DFT results

compound; space group; system; functional; remark; result
Mo3Al; Pm-3n; Cr3Si-type structure, in tension along [111], other stresses relaxed; r2SCAN meta-GGA; -; small-strain Young's modulus 289 GPa
H interstitial in amorphous In-Ga-Sn-Zn-O with atomic ratio In:Ga:Sn:Zn = 2:1:1:2; -; average over sites; r2SCAN meta-GGA; "a learned potential made the glass; not checked against measurements; the RPA puts such levels lower in energy; some of its traps are shallow in r2SCAN, and may ionise in a larger cell"; "(+/-) CTL below the CBM -1.01 eV; E_CBM − ε(+1/-1), with any energy-lowering hop made in each charge state -1.03 eV"
amorphous 5:1:6 indium-gallium-zinc oxide; -; "Zn atom (bonded to 4 O; 3.66 Å from the defect) at interstitial H (charge -1; as a hydroxyl; nearest metals Zn at 2.5 Å, Zn at 2.6 Å, Ga at 2.6 Å, Zn at 2.7 Å and Zn at 3.0 Å)"; r2SCAN meta-GGA; "such values missed their lab check; a learned potential made the glass; it may ionize in a larger cell; metals trap two of the electrons, and in HSE06 such forms are almost never as stable as charge +1; includes a lasting rearrangement of the glass"; "C_Q(⁶⁷Zn) 24.8 MHz; EFG tensor asymmetry 0.68"
ordered Ga0.75Al0.25P; P-43m, #215; vanadium substituting for aluminum, alloy with ordered site occupancies; r²SCAN with HSE06 band edges; "less sure for a partly filled d or f shell; this method missed its lab check"; "(+/0) CTL above the VBM 0.14 eV; (+/0) CTL below the CBM 2.15 eV; (0/-) CTL above the VBM 1.83 eV; (0/-) CTL below the CBM 0.45 eV"
Ti-alloyed polar Pca2₁ Hf0.5Zr0.5O2 with Ti on 12.5% of cation sites; -; (111) film under 0% biaxial strain, one quasirandom Hf14Zr14Ti4O64 supercell, lowest of the unconstrained polarization-reversal paths found, 32 f.u. reversed; DFT (PBEsol); "not checked against measurements; may be too low"; barrier height for polarization switching 32.6 meV per formula unit
Ge-substituted perovskite BaZrO3 (1 Ge on Zr sites per 8 formula units); -; zero-stress C2/m structure, apc ≤ bpc ≤ cpc, single domain, fixed strain, T = 0 K; DFT (PBEsol); "the same calculation in r2SCAN+rVV10 missed its lab check; its symmetry isn't settled"; "smallest principal static dielectric constant εs,min 51.8; principal static dielectric constant ε2 (ε1 ≤ ε2 ≤ ε3) 53.7; largest eigenvalue of the static dielectric tensor 58.1"
bare, unpassivated (-111) surface of the monoclinic polymorph of HfO2; -; F atom (bonded to Xe) of intact adsorbed XeF2, coverage 0.76 × 10¹⁴ cm⁻²; PBEsol ΔSCF on r²SCAN+rVV10 geometries; "not checked against measurements; at best metastable, as a reacted form is lower; less sure, as electrons probably drifted into a level that the hole pulls down"; ΔBE(F 1s) vs. F bonded to Xe in XeF2(g) -0.95 eV
amorphous 1:2:1 indium-gallium-zinc oxide; -; mean spectrum of 8 random O atoms, defect-free quenched configuration #5, spectral broadening 1 eV, measured ZnO peak used as the energy calibration standard; r²SCAN with a full core hole; "such values missed their lab check; a learned potential made the glass"; "photon energy at which the O K-edge absorption cross section first reaches 0.25 Mb 532.34 eV; O K-edge XAS centroid (528–548 eV) 538.74 eV; O K-edge XAS peak position (only peak) 534.5 eV"
zirconium nitride (ZrN); Fm-3m, #225; chromium substituting for zirconium; r2SCAN meta-GGA; -; "QTAIM atomic charge q(Cr) 1.50 e; magnetic moment on the Cr atom 2.53 μB; d_min(Cr-N) 2.20 angstrom"
intermediate in the aqueous cleavage of the Si-Ge bond of SiH2-Ge on an edge of a ten-atom cage cut from silicon and capped with H, as on a (100) face, with Si elsewhere (a cluster model of SiGe) by OH⁻; -; "3 further explicit waters, etchant at 1 mol/L, direct path with no adduct; at this point: with the bond broken and a new group on the center"; ωB97M-V/SMD//B3LYP-D4; -; "intrinsic atomic orbital partial charge on the central silicon atom 0.87 e; leaving Ge atom charge (IAO) -0.48 e; Si-O WBO (newly formed bond) 0.73"
C on N's site with added H near the interface of Al2O3 on GaN(0001); -; at a depth of 6.1 Å in GaN, measured from interface 2 between its N face (000-1) and Al2O3; HISS; "one site in one model; not checked against measurements"; "E_bind of H (isolated-atom reference, positive = stable against loss of the atom), same charge 0 with and without the atom 3.45 eV; hydrogen binding energy referenced to the free atom (Fermi energy at the GaN valence-band maximum, positive if favourable) 3.06 eV; H binding energy relative to the gas-phase atom (positive when bound, EF midway between the VBM and CBM of GaN) 2.53 eV; H binding energy Eb (free-atom reference, positive if bound, EF at the GaN CBM) 0.50 eV"
non-crystalline As2Se3; -; reaction As-As + HCl → As-Cl + H-As of one molecule with one As-As bond, at one 2.53 Å bond picked for a low product, with the attacked As bonded to 2 Se and 1 As, and the leaving As to 1 Se and 2 As at angles of 85° and 95° to the bond, with the molecule beside it, before it reacts; r²SCAN+rVV10; a learned potential made the glass; "Bader charge on As at the site of attack 0.38 e; Bader charge of the leaving arsenic 0.21 e; AIM charge on the chlorine atom from the reactant molecule -0.41 e; AIM charge on the hydrogen atom being transferred 0.31 e"
InGaZnO4 in the R3m structure with 25% Tl occupancy of the Zn positions (dopant density 3.1×10²¹ cm⁻³); -; neutral impurities arranged periodically in a crystal with distinct Ga and Zn layers, at the pure host's r2SCAN lattice constants; r2SCAN meta-GGA; not checked against measurements; "mean Δa/a0 (free cell) 1.339 %; (c − c₀)/c₀ expected on cell optimisation 2.688 %; lattice strain perpendicular to the c axis upon cell relaxation 0.664 %; relative change in lattice parameter per unit dopant concentration 4.37 Å³; computed band gap change due to dopant-induced lattice strain alone -0.189 eV"
theta-Al2O3; -; pair made of fluorine substituting for oxygen and hydrogen at an interstitial site, q = -1, S = 1/2, 3-fold coordinated O site with a mean Al–O distance of 1.83 Å, approximate C1 symmetry; r²SCAN on HSE06 geometries; this charge is never the stable one; "total spin-up minus spin-down population of the Al atoms 0.57 electrons; total spin-up minus spin-down population of the F atoms 0.06 electrons; total spin-up minus spin-down population of the H atoms 0.03 electrons; total spin-up minus spin-down population of the O atoms 0.34 electrons"
OH-terminated α-cristobalite SiO2(101) with 4.9 OH nm⁻² as single silanols; -; reaction O-H* + Si(OMe)4 + MeNH2 → O-Si(OMe)3* + MeOH + MeNH2 (first ligand exchange), simulation cell of area 1.63 nm²; r²SCAN+rVV10; -; "computed electronic gap of the thin slab model with its surface states prior to the reaction step 6.71 eV; computed HOMO–LUMO gap of the thin slab after reaction (including surface states, any gaseous by-product removed) 6.35 eV"
a-Si:H with C_H = 10 at.% (simulation cell: H12Si108); -; reaction Si-H + HBr → Si-Br + H2 of one molecule with one Si-H bond, at one 1.5 Å bond picked for a low product, with the attacked Si bonded to 1 H and 3 Si, and the leaving H to 1 Si, before the molecule comes; r²SCAN+rVV10; a learned potential made the glass; "Bader charge on Si at the site of attack 0.71 e; Bader charge of the leaving hydrogen -0.63 e"